Computed values

crystal  symmetry  method  result
rhombohedral Mn₂FeCr₃O₈  R3̄m  r2SCAN+U shifted to the HSE06 gap  direct-transition absorption onset at α = 1 × 10⁴ cm⁻¹ 3.05 eV; theoretical absorption edge offset above E_g 0.01 eV; direct-transition absorption onset at α = 10 × 10⁴ cm⁻¹ 3.25 eV; coefficient of direct absorption for 589 nm light 0.00 per μm; maximum theoretical PV efficiency for a 0.5-micrometer-thick absorber (direct absorption only) 3.9 %
monoclinic SrBiO₃  P2₁/c  r2SCAN  rate of change of the band gap with pressure 4.0 meV/GPa; theoretical band gap volume deformation potential -0.49 eV; theoretical hydrostatic deformation potential of the lowest direct gap (dE/d ln V) -0.91 eV; bulk modulus B 122 GPa
Y4MgZn2Al  R-3m  r2SCAN  unscreened free-carrier plasma energy ħω_p 3.55 eV; smallest principal value of unscreened ħω_p 3.46 eV; lowest plasmon energy 12.63 eV; solar absorptivity of the opaque material 48 %; T_vis of a 10 nm film 22 %; spectral width of the indefinite-permittivity range 0.00 eV
Sc6NbIn5  Cmmm  r2SCAN  CIELAB lightness L* 78; a* coordinate in CIELAB color space 1; CIELAB b* 2; CIELAB chroma 2